DFT results

| Crystal | System | Method | Remark | Bonded N–C distance [Å] | Bonded N–Zr distance [Å] | Perpendicular height above the outermost heavy atom of the adsorbate-free substrate [Å] |
|---|---|---|---|---|---|---|
| (101) face of alpha-cristobalite SiO2 carrying 4.9 hydroxyls per square nanometre as single silanols | N atom (in C4H13N2Zr; bonded to 2 C and Zr; one of 2 alike) of the adsorbed product of the step O-Zr(NMe2)3* → O-ZrH(NMe2)2* + MeN=CH2 (earlier: Zr(NMe2)4 binds at O-H and loses NMe2 as HNMe2), coverage 0.61 × 10¹⁴ cm⁻² | r2SCAN+rVV10 | the product may have lower forms | 1.45 | 2.03 | 2.6 |